Computed values

* YCuSe2 [P2/m], Se vacancy, site 2n at 0.26 0.5 0.17: DFT-HSE06 (remark: further charges may be stable) transition level (+2/0) above Ev 0.81 eV, transition level (+2/0) below Ec 0.80 eV
* trigonal P2Pd3S8 [No. 164], arsenic substituting for sulfur, site 6i at 0.18 0.82 0.19: DFT-HSE06 donor level (+1/0) above Ev 0.56 eV, donor level (+1/0) below Ec 2.03 eV, acceptor level (0/−1) above Ev 1.03 eV, acceptor level (0/−1) below Ec 1.57 eV
* (110) orthorhombic Al10GdRu2 surface [No. 63], terminated by 2 Al (out of 3 Al), with 2 Al beneath and, on the other side, terminated by Al (out of 3 Al), with 2 Al beneath: DFT-r2SCAN mean surface energy γ 1.69 J/m², half the trace of the mean surface stress tensor (tensile positive) 2.0 N/m
* (331) cubic Na2Te surface [No. 225], Na-terminated, with Te beneath, from the bulk band edges: DFT-HSE06 electron affinity 2.1 eV
* (201) tetragonal B2CrNb2 surface [No. 127], B-terminated, with Nb beneath: DFT-r2SCAN directionally averaged tensile surface stress 1.9 N/m
* orthorhombic CaMgSi [No. 62], silicon vacancy: DFT-HSE06 (remark: further charges may be stable) double donor level (+2/+1) above Ev 0.24 eV, double donor level (+2/+1) below Ec 0.05 eV, donor level (+1/0) above Ev 0.28 eV, donor level (+1/0) below Ec 0.01 eV
* AgAlO2 [P63/mmc], O vacancy: r2SCAN with HSE06 band edges (remark: further charges may be stable) full width at half maximum of the emission band at 300 K for electron capture at charge +2 0.39 eV
* beta-Ga2O3, complex formed by fluorine substituting for oxygen and a native oxygen interstitial: DFT-HSE06 (remark: the host may rearrange around F_O–O_i(+2); shallow levels aren't counted) highest stable charge state q_max 2 e
* (111) cubic Co7Fe9 surface [No. 221], FeCo3-terminated, with 4 Fe beneath: DFT-r2SCAN work function Φ 3.9 eV
* SrCuInS3 [P21/m], N on S's site, site 2e at 0.56 0.25 0.84: DD-RSH-CAM donor level (+1/0) above Ev 0.26 eV, donor level (+1/0) below Ec 2.07 eV, acceptor level (0/−1) above Ev 0.52 eV, acceptor level (0/−1) below Ec 1.81 eV
* monoclinic Au2CuF8 [No. 14], neutral copper vacancy, Cu-rich: DFT-r2SCAN ΔEf 5.1 eV
* hexagonal SZn, lithium substituting for zinc: DD-RSH-CAM (remark: further charges may be stable) transition level (+1/−1) above Ev 0.47 eV, transition level (+1/−1) below Ec 3.68 eV
* cubic AsB [No. 216], arsenic vacancy: DFT-HSE06 (remark: v_As(0) can rearrange into a lower defect) total magnetic moment in charge state 0 1 μ_B
* cubic O3Sc2, complex formed by magnesium substituting for scandium and zirconium substituting for scandium: DFT-r2SCAN pairing energy (Mg_Sc (q = -1) + Zr_Sc (q = +1) ⇌ (Mg_Sc-Zr_Sc) (q = 0), positive if bound) 0.32 eV, pairing energy (Mg_Sc (q = -1) + Zr_Sc (q = -1) ⇌ (Mg_Sc-Zr_Sc) (q = -2), positive if bound) -0.08 eV
* alpha-NaFeO2-type HfN2Sr, lithium substituting for strontium: r2SCAN with HSE06 band edges no. of unpaired e⁻ (charge +3) 2, no. of unpaired e⁻ (charge -1) 0.00
* (111) triclinic C12H8Hg2I4N6 surface [No. 2], terminated by 2 H, with H, C2N2 (out of C2N2I) and CN beneath, from the bulk band edges: DFT-HSE06 electron affinity 4.2 eV
* (111) orthorhombic CCaO5Te surface [No. 61], O-terminated, with 3 O beneath, from the bulk band edges: DFT-r2SCAN ionization potential 6.6 eV
* arsenopyrite-type RuSbTe, neutral ruthenium vacancy, Ru-rich: DFT-r2SCAN formation energy without structural relaxation 2.99 eV, Δμ_tot 0.0 μ_B
* ZnSiP1.5As0.5 [No. 122], substitutionally disordered alloy: DFT-r2SCAN V/N 20 Å³/atom
* brannerite-type O6V2Zn, holmium substituting for zinc: r2SCAN with HSE06 band edges (remark: further charges may be stable; 4f levels left out) donor level (+1/0) above Ev 2.77 eV, donor level (+1/0) below Ec 1.04 eV
* cubic O2Sn [No. 205], sulfur substituting for oxygen: DD-RSH-CAM (remark: further charges may be stable) transition level (+4/+2) above Ev 2.07 eV, transition level (+4/+2) below Ec 1.36 eV, transition level (+2/0) above Ev 2.94 eV, transition level (+2/0) below Ec 0.48 eV
* BS2 [P21/c], Cl on S's site, site 4e at 0.24 0.03 0.27: r2SCAN+rVV10 with HSE06 band edges E_ZPL (hole capture, initial charge -1) 1.66 eV, relaxation energy for hole capture in charge state -1 0.14 eV, mean phonon energy Eph for capture of a hole by the -1 charge state 77 meV, classical activation energy for non-radiative capture of a hole by the defect with charge -1 3.99 eV, free-to-bound emission peak (radiative hole capture, initial q = -1) 1.51 eV, spectral width of the emission at T = 300 K (h⁺ capture, initial q = -1) 0.26 eV
* CuNiCr2O8 [C2/m], (110) surface, ending in O over Cr and 3 O: r2SCAN+U directionally averaged tensile surface stress 1.0 N/m
* BeP2 [P41212], (001) surface, ending in BeP over 2 P, from the bulk band edges: DFT-r2SCAN ionization potential 5.5 eV